Computed values

According to optB88-vdW, Re₃S₃Se₂Te (Cm, No. 8) (remark: doubtful: it includes the strain energy of another functional's geometry) has a heat of formation of -0.25 eV/atom. According to DFT (PBEsol), CdHg₆Te₇ (R3m, No. 160) has a heat of formation of -0.18 eV/atom. According to r2SCAN meta-GGA, IrNb₆Ni (Pm-3, No. 200) has a heat of formation of -0.28 eV/atom. At the vdW-DF-cx level, Cu2SnSSe2 (Cmc21) (remark: doubtful: it includes the strain energy of another functional's geometry) shows a heat of formation of -0.28 eV/atom. At the MS-B86bl level, MgScGe2 (P4/mmm) shows a heat of formation of -0.45 eV/atom. According to GAM, CaO₃Ta (Imma, No. 74) has a heat of formation of -2.34 eV/atom. At the DFT (PBEsol) level, B₄WZr (Immm, No. 71) shows a heat of formation of -0.63 eV/atom. According to DFT (PBEsol), CdCu₂SSiTe₃ (Cm, No. 8) has a heat of formation of -0.21 eV/atom. According to PET-OMat-S (machine-learned potential), HfZrMoRh (P4mm) has a heat of formation of -0.48 eV/atom. At the r2SCAN meta-GGA level, Hf₂InV (P4/mmm, No. 123) shows a heat of formation of -0.12 eV/atom. According to PET-OMAD-S (machine-learned potential), Cl₄CuSc (I-4, No. 82) has a heat of formation of -1.49 eV/atom. According to DFT-LDA, TiFeCoAl (F-43m) has a heat of formation of -0.67 eV/atom.